Calculated properties

We ran GFN1-xTB (tight binding) on Ga2AlPAs2 (No. 119) (at 1 GPa) and found that its volume is 22.3 Å³/atom.

We ran MACE-MPA-0 (machine-learned potential) on Cu3In2Ge (No. 191) and found that its volume is 18.3 Å³/atom.